Calculated properties

We ran DFT (r2SCAN) on ZnCo2Nb2 in P4/mbm and found that its λ at the reflectance dip is 740 nm and its dip reflectance is 55 %.
When AlNiMg in Pnma is calculated with DFT (r2SCAN), the λ at the reflectance dip is 440 nm and the dip reflectance is 54 %.
We ran DFT (r2SCAN) on Al3Ga2SrBa2 in P63/mmc and found that its λ at the reflectance dip is 570 nm and its dip reflectance is 50 %.
When AlNi3Ti2 in P4/mmm is calculated with DFT (r2SCAN), the λ at the reflectance dip is 650 nm and the dip reflectance is 35 %.